| crystal | symmetry | system | functional | remark | result |
|---|---|---|---|---|---|
| hydrolysis of Si(CH3)3–NHSiH3 (a cluster mimicking SiCN) at the Si–N bond promoted by NH3(aq) | - | microsolvated by 3 extra waters, 1 mol/L etchant, associative route | r2SCAN-D4/SMD//B3LYP-D4 | this method missed its lab check; ωB97M-V's Si-N barriers are far below those from measured etch rates | Gibbs free energy barrier at 25 °C (largest rise from the reactants or any preceding minimum) 107.8 kJ/mol; log10 of the Eyring rate constant per bond (s⁻¹) at 25 °C and 1 M etchant -6.1 |
| H adsorbed on clean GaAs(110), coverage 8.9 nm⁻² | - | A = 1.35 nm² per surface cell | rev-vdW-DF2//r2SCAN+rVV10 | r2SCAN+rVV10 missed its lab check on level shifts | ΔE_vac vs. the unmodified surface (referenced to the potential deep in the slab) -0.15 eV |
| wurtzite GaN | P6_3mc, No. 186 | arsenic-phosphorus pair (As_N–P_N), charge 0, C1 symmetry, local vibrational mode: the highest of 3, mainly a stretch of Ga-P, in a phonon gap | r2SCAN | - | proportion of the vibrational mode's kinetic energy localised on the phosphorus of the defect 0.74; kinetic energy fraction of the mode localized on a Ga neighbor at 2.18 Å from the defect P 0.14; kinetic energy fraction of the mode localized on a Ga neighbor at 2.21 Å from the defect P 0.04; kinetic energy fraction of the mode localized on a Ga neighbor at 2.20 Å from the defect P 0.03; inclination to the c axis of the motion of the phosphorus atom in the defect 57 degrees |
| RhSi | P213 | (100) surface, B20 structure, 18.7 Å slab, relaxed in the 1×1 cell, cut between atomic planes 1.43 Å apart, with Rh and Si outermost on both sides, for the Si atom 2.24 Å below the outermost atom | r2SCAN | - | outward relaxation relative to the bulk-terminated position 0.00 Å; in-plane shift Δr∥ from the bulk lattice site 0.00 Å; Bader effective charge Q 0.98 e; shortest silicon-rhodium distance 2.408 Å |
| WSe2 | - | recoiling W atom, 2H polytype, bonded to 6 Se, 150-atom cell at 0 K, at r2SCAN+rVV10's lattice, kicked about 3° off [10-10], 65° from pointing at a bonded neighbour, on a line that passes 1.5 Å from the W atom 2.9 Å ahead, one trajectory after a recoil of 29.7 eV | r2SCAN | not checked against measurements | max. PE over trajectory frames (perfect lattice taken as zero) 25.44 eV |
| the aqueous cleavage of the Si-O bond of Si(OSiH3)(OH)2-OSiH3 (a cluster model of SiO2) by water | - | 2 further explicit waters, in pure water, associative path | PBE0-D3(BJ)/SMD//B3LYP-D4 | this method missed its lab check | Gibbs free energy barrier at 25 °C (largest rise from the reactants or any preceding minimum) 86.5 kJ/mol; log10 k (Eyring, per bond, k in s⁻¹, 25 °C, pure water) -2.4 |
| α-AlF3(01-12), six-coordinated site | - | reaction Al(Me2amd)2* + F* → Al vacancy + AlF(Me2amd)2(g) (Me2amd = N,N'-dimethylacetamidinate) at a top Al atom (originally bonded to 6 F), A = 1.92 nm² per surface cell | rev-vdW-DF2//r2SCAN+rVV10 | not checked against measurements; a state may be metastable | desorption energy (E_des) of the etch product 4.16 eV |
| bare Si(100), with buckled dimers (p(2×2)) | - | band of the skeletal bend at N bonded to two C and Si (mixed with the motion of the slab's own bonds; the higher in wavenumber of 2 such; one mode per cell) at the reacting site after the step Hf(NEtMe)4 → Hf(NEtMe)3* + NEtMe*, 1.2 nm² cell | r2SCAN+rVV10 | not checked against measurements; the product may have lower forms; less sure, as it couples to atoms that were held | out-of-plane IR intensity per cell 0.5 km/mol |
| hydroxylated β-Ga2O3(010) surface (5.8 terminal OH nm⁻², 5.8 bridging OH nm⁻²) | - | reaction O-GaEt2* + H2O2 → O-GaEt(OEt)* + H2O (oxidant's insertion; following O-H* + GaEt3 → O-GaEt2* + C2H6; the grafted Ga is bonded to one O and one OH of the surface), lateral cell area of 1.37 nm² | r2SCAN+rVV10 | not checked against measurements; a higher saddle may lie on the way; a lower path may exist; a structure isn't fully relaxed; the barrier may be largely the molecule's release from another site | activation energy from the adsorbed state 1.22 eV; ETS relative to separated reactants 0.01 eV; activation energy of the reverse reaction starting from the adsorbed products 4.99 eV |
| HfO2 on Si(001) | - | Si dangling bond (backed by two Si and one O) (charge -1; 0.1 Å into the Si from the interface; nearest its centre are Si at 0.0 Å, O at 1.7 Å and Si at 2.4 Å) in a stack | PBEsol on HSE06 geometries | atoms' shifts narrowly missed their lab check; one small model of the interface | initial-state contribution to the defect-induced O 1s binding-energy shift of an atom 3.6 Å from the defect's center -0.15 eV; initial-state contribution to the defect-induced Si 2p binding-energy shift of an atom 3.7 Å from the defect's center -0.25 eV; initial-state contribution to the defect-induced Si 2p binding-energy shift of an atom 3.8 Å from the defect's center -0.23 eV; initial-state contribution to the defect-induced O 1s binding-energy shift of an atom 3.8 Å from the defect's center -0.12 eV; initial-state contribution to the defect-induced O 1s binding-energy shift of an atom 3.9 Å from the defect's center -0.05 eV; initial-state contribution to the defect-induced Si 2p binding-energy shift of an atom 3.9 Å from the defect's center -0.29 eV |
| 4H-SiC | - | magnesium-titanium pair (Mg_Si–Ti_Si), ground-state structure at each charge state q | r2SCAN | the spin is unsure; not checked against measurements | relaxation volume in charge state 0 12.8 Å^3; strain derivative of the formation energy in charge state 0 under tensile biaxial strain in the (001) plane -350 meV/%; strain sensitivity of the defect formation energy under [100] uniaxial tensile stress, signed minimum over orientations (q = 0) -164 meV/%; highest slope of formation energy vs. tensile strain among defect orientations, uniaxial stress along [100], charge 0 -124 meV/% |
| (CH3)3CNH2(ads) → (CH3)3CNH(ads) + H(ads) on Mo(110) at a PF3 precoverage of 3.6 nm⁻² | - | lateral cell area: 1.12 nm² | harmonic transition-state theory on RPBE//rev-vdW-DF2 | any barrier to entering the layer is left out; may be too fast, as any rise to the separated fragments isn't counted | log10 of the reactive uptake coefficient at 300 °C, excluding site blocking by the layer -11.7 |